First-principles data

With r2SCAN+rVV10, we obtain for the etch step CH2F2(g) → CH2F (on 1 Hf and 1 O) + F (on 1 Hf) (CH2F2 breaking its C-F bond) on bare amorphous HfO2 (1.19 nm² cell) (remark: not checked against measurements; one patch of a glass that a learned potential made) an activation barrier (from the adsorbed state) of 0.67 eV, a transition-state energy (relative to the separated reactants) of -0.30 eV and a reverse barrier of 2.76 eV.
Calculations on Ru(cyclo[CCHCHCHCH]) adsorbed on Ru(0001) precovered with 3.9 O per nm² (slab area 1.02 × 10⁻¹⁴ cm² per cell) with r2SCAN+rVV10//rev-vdW-DF2 (remark: the same calculation in rev-vdW-DF2 missed its lab check on clean surfaces) yield a formation energy (against Ru(s), CH4(g) and H2(g)) of 7.11 eV and a change in adsorption energy from the clean surface (positive if weaker) of 1.20 eV.
Calculations on gaseous ZnCp2 (name: bis(cyclopentadienyl)zinc) with ωB97M-V without VV10//ωB97X-D3(BJ) (remark: not checked against measurements) yield a mean static electronic polarizability of 19.8 Å³.
With LC-ωPBE-D3(BJ)/SMD//B3LYP-D4, we obtain for HCl-mediated Ga–O bond scission in [Ga(OH)3–OSi(OH)3]⁻ (Ga silicate cluster model) in water (extra explicit H2O: 3, etchant: 1 mol/L, preassociated, pathway: metal binds incoming ligand first) (remark: this method missed its lab check; the change with temperature is unreliable; the metal has fewer neighbors than in many solids, so may react far more easily than its film; the metal may hold too few waters; ωB97M-V's barriers on metals are below measured ones; forms with a further bridge, which can be much lower, were left out) a log10 of the Eyring rate per bond in s⁻¹ (80 °C, 1 mol/L of preassociated etchant) of 6.1.
With RPBE ΔSCF on r2SCAN+rVV10 geometries, we obtain for a Cl atom (bonded to In; one of 3 alike) of gaseous indium trichloride (InCl3) (free gas-phase molecule) (remark: its lab check passed, but lacked some of these elements) a core-level Cl 2p3/2 binding energy (from the vacuum level, calibrated to one measured line) of 205.83 eV and a core-level Cl 2p3/2 binding-energy shift (relative to Cl bonded to H in gaseous HCl) of -1.55 eV.
Calculations on an H atom (of a hydroxyl; nearest O at 0.999 and 1.67 Å; its O has Ga at 1.87 Å (which has 4 O), Zn at 1.96 Å (4 O)) at interstitial H (charge -1; as a hydroxyl; nearest metals Ga at 2.4 Å, Zn at 2.6 Å, Zn at 2.8 Å, In at 2.9 Å and Ga at 3.0 Å) in a-InGaZnO (In:Ga:Zn = 4:2:3) with HSE06 on r2SCAN geometries (remark: such values missed their lab check, which had only other elements; a learned potential made the glass; metals trap two of the electrons, and in HSE06 such forms are almost never as stable as charge +1) yield a quadrupole coupling C_Q of ²H of 0.195 MHz and a field-gradient asymmetry η of 0.09.
Calculations on the reaction Si-O + NH3 → Si-NH2 + H-O of one molecule with one Si-O bond in Si28B6P4O75 glass (a borophosphosilicate with Si, B and P in the atomic proportions 14:3:2) (r(Si–O) = 1.66 Å, θ(Si–O–P) = 123°, one bond selected for low ETS, attacked Si CN = 4 (O), leaving O CN = 1 (P) + 1 (Si)) with PBE0-D3(BJ) on r2SCAN+rVV10 geometries (remark: barely checked against measurements; the glass is a bond-switching model; other bonds change too; probably about 0.2 eV too low, to judge by coupled cluster on molecules) yield an activation barrier (from the molecule's lowest state beside the bond) of 0.80 eV.
With PBE0-D3(BJ) on r2SCAN+rVV10 geometries, we obtain for the reaction La-O + NH3 → La-NH2 + H-O of one molecule with one La-O bond in amorphous LaAlO3 network (for cleavage of one typical La–O bond of length 2.45 Å, La center bound to 6 O, departing O bound to 1 Al and 3 La, angles at O of 99°, 112° and 121° to the bond) (remark: a learned potential made the glass; the attacked bond doesn't fully break; a higher saddle may lie on the way) a calculated gap of the cell at Γ (at the transition state) of 5.88 eV.
With rev-vdW-DF2, we obtain for MoBr2 on Si-terminated tetragonal MoSi2(112) with 12.1 preadsorbed O atoms per nm² (slab area 1.24 × 10⁻¹⁴ cm² per cell) (remark: the surface itself rearranges; a bond is so stretched that an adsorbate may be little more than its pieces; the layer has a lower arrangement that the search missed; may include a further rebuilding of the surface) a net Bader charge on the adsorbate of -0.05 e, a work function change on adsorption of 0.01 eV and a highest harmonic wavenumber of the adsorbate of 267 cm-1.
Calculations on an Ar_Al center in cubic NiAl (No. 221) with PBEsol + defect scattering theory (remark: not checked against measurements) yield a residual resistivity in the dilute limit of 11.7 μΩ cm per at.%.
Calculations on tricarbonyl(trimethylenemethane)ruthenium adsorbed on a full inhibitor layer of (dimethylamino)trimethylsilane (bound by SiMe3(NMe2) + H* → SiC3H9* + C2H7N; 3.4 per nm²) on amorphous InGaZnO4 with 6.9 OH per 100 Å² of surface (1.16 nm² of surface per supercell) with transition-state theory on optB88-vdW//r2SCAN+rVV10 (remark: not checked against measurements; one patch of a glass that a learned potential made; the slab has a lower form; with estimated vibrations) yield a log10 of the rate constant of molecular desorption in s⁻¹ (150 °C) of 12.2.
With PBEsol on r2SCAN geometries, we obtain for an interstitial La in 42% H a-SiC:H (in charge state +1, mean value across supercells) (remark: not checked against measurements; the glass is a bond-switching model; a lower path may be missing) a barrier to migrate 10 Å from its lowest site of 2.49 eV.
With PBEsol ΔSCF on r2SCAN+rVV10 geometries, we obtain for a surface O atom (bonded to H and Si, and to Zr of the adsorbate; donating an H bond to N; level with the adsorbate-free surface's top heavy atom) beside intact adsorbed Zr(NMe2)4 on silicon (100) surface (2×1) whose dimers each carry one hydrogen atom and one OH group, with all the groups on the same side of the row (0.85 nm⁻² coverage) (remark: its lab check passed, but had no case like this; at best metastable, as a reacted form is lower) a core-level O 1s binding energy (from the vacuum level of the adsorbate-free surface, calibrated to one measured line) of 536.37 eV.
With ωB97M-V//ωB97X-D3(BJ), we obtain for the gas-phase dissociative electron attachment e⁻ + MnBr3 → MnBr2 + Br⁻ (remark: not checked against measurements) a thermochemical threshold energy at 0 K of -2.24 eV.
With PBE0-D3(BJ) on r2SCAN+rVV10 geometries, we obtain for the reaction Si-N + HBr → Si-Br + H-N of one molecule with one Si-N bond in amorphous SiCN:H with a hydrogen content of 39 at.% (simulation cell Si36N22C28H54) (at one 1.79 Å bond selected for low product energy, attacked Si coordinated by 4 N, leaving N by 3 Si, Si–N–Si angles of 112° and 127° to the breaking bond) (remark: not checked against measurements; the glass is a bond-switching model) an energy of the molecule beside the bond before it reacts (relative to the free gas and the empty glass) of -0.42 eV.
With r2SCAN+rVV10//rev-vdW-DF2, we obtain for MoO(OH)Cl2* dissociation into MoOCl2* and OH* on Mo(110) (remark: the same calculation in rev-vdW-DF2 missed its lab check; the saddle has no imaginary mode on a rigid slab; further bonds break past the saddle) an activation barrier from the adsorbed reactant of 0.59 eV.
With optB88-vdW//rev-vdW-DF2, we obtain for dissociation of adsorbed C2H2 into 2 adsorbed CH on the Al/Rh-terminated RhAl(110) surface (remark: not checked against measurements) a reaction energy (each species adsorbed separately) of 1.29 eV.
With DFT (r2SCAN), we obtain for an O atom (bonded to 1 In, 1 Ga and 1 Zn; 2.65 Å from the defect) at interstitial H (charge -1; as H on metal; nearest metals Zn at 1.6 Å, Ga at 1.8 Å, In at 3.0 Å, In at 3.2 Å and Zn at 3.3 Å) in a-InGaZnO (In:Ga:Zn = 2:1:1) (remark: such values missed their lab check; a learned potential made the glass; usually not the lowest form at this charge) a quadrupole coupling C_Q of ¹⁷O of 5.10 MHz and a field-gradient asymmetry η of 0.73.
Calculations on the rubidium–iridium neutral-atom pair in isolation (ΔE = E_pair − ΣE_atom, lowest electronic state identified) with scalar-relativistic MP2 (remark: not checked against measurements) yield an interaction energy (0.5 Å apart) of 3328.6 eV, an interaction energy (0.6 Å apart) of 1759.2 eV, an interaction energy (0.7 Å apart) of 1009.6 eV, an interaction energy (0.8 Å apart) of 608.0 eV, an interaction energy (0.9 Å apart) of 371.5 eV and an interaction energy (1 Å apart) of 228.3 eV.
Calculations on interstitial C at the 104° (2 -3 5)/(-1 0 -1) asymmetric grain boundary in MnP-type NiSi (site no. 104 of 147 in order of increasing energy from a machine-learning potential, 0.79 solutes per nm²) with DFT (PBEsol) (remark: not checked against measurements; may depend on the cell's size) yield a segregation energy from its most stable site in bulk NiSi (negative if bound) of -0.05 eV.
With optB88-vdW//rev-vdW-DF2, we obtain for the reaction SiHCl* → SiCl* + H* on Si-terminated IrSi(011) (axes b < a < c) (remark: the same calculation in rev-vdW-DF2 missed its lab check; the saddle has no imaginary mode on a rigid slab) an activation barrier from the adsorbed reactant of 0.35 eV.
With RPBE ΔSCF on r2SCAN+rVV10 geometries, we obtain for a surface Ru atom (bonded to H, 6 Al and 4 Ru, and to Si of the adsorbate; 0.1 Å above the adsorbate-free surface's top heavy atom) beside reacted SiHMe3 (split into C2H6Si (on Ru), H (on Ru) and CH3 (on Ru)) on clean RuAl(110) surface (1.00 nm⁻² coverage) (remark: its lab check passed, but had no case like this; other products may be lower) a core-level Ru 3d5/2 binding-energy shift (relative to the substrate's own line) of 0.37 eV.
With ωB97M-V//ωB97X-D3(BJ), we obtain for e + CF3NF2 → NF2 + CF3+ + 2e (dissociative ionization, gas phase) (parent molecule: pentafluoromethylamine) a thermochemical threshold energy at 0 K of 11.65 eV.
With ωB97M-V/SMD//B3LYP-D4 with no outer waters, we obtain for the aqueous conversion of [TeF2(OH)2] (seesaw, singlet) to [TeF2(OH)2(H2O)] (square pyramidal, singlet) (liquid water as the balancing species) (remark: not checked against measurements) a standard Gibbs energy change at 25 °C of 9.9 kJ/mol.